## sodium tantalum niobium oxide Na2TaNbO6 in No. 5, neutral Nb interstitial, 30-atom cell, μ_i = μ_i(pure element)
r²SCAN results
E_form: 3.06 eV